Simulation summary

formula  symmetry  system  theory  remark  result
CaAs2  P2_1/m  -  r²SCAN+rVV10  -  ΔE_f -0.88 eV atom⁻¹
Co8TiSe18  R-3m  -  r²SCAN+rVV10  -  ΔE_f -0.41 eV atom⁻¹
Ba2O(N3)F  C2/c  -  r²SCAN+rVV10  -  volume per atom 18.6 Å³/atom
Pd3As(1 0 0) slab  P4_2/n  -  r2SCAN  on (100), with the saddle 0.22 eV below the gas  r2SCAN E_act for surface dissociation of H2 (gas-phase initial state) 0 eV
CeSc2In9(BO3)12  P-3  -  r2SCAN  the magnetic order is undecided  largest atom-resolved magnetic moment 0.96 μ_B; magnetization 0.02 T; energy by which FM order is favored over the best competing order 0.0 meV per magnetic atom
V3Ni2Si  Fd-3m  (100) surface, no spin  PBEsol  -  surface formation energy 2.55 J m-2
K2BaB3CN2  C2  -  r²SCAN+rVV10  the magnetic order is undecided  largest atom-resolved magnetic moment 0.07 μ_B; magnetization 0.04 T; Fermi-level spin polarization magnitude 24 %
CsCdSb  P4/nmm  -  r²SCAN+rVV10  -  bulk modulus B_0 22 GPa
Fe4Ga  I4/m  (121) surface  BEEF-vdW, on RPBE's structures  -  adsorption energy ΔE_ads of COOH calculated with the BEEF-vdW functional -1.02 eV; BEEF-vdW adsorption energy difference (COOH minus HCOO) 0.69 eV; adsorption energy ΔE_ads of HCOO calculated with the BEEF-vdW functional -1.71 eV
ScNb2Os4Al  P4/mmm  -  r2SCAN  -  bulk modulus B_0 256 GPa
Rb2LiTaO4  C2221  -  r2SCAN  -  magnetic moment per atom 0.00 μB per atom
Li4Pt7As6  Im-3m  -  r2SCAN  -  magnetic moment per atom 0.00 μB per atom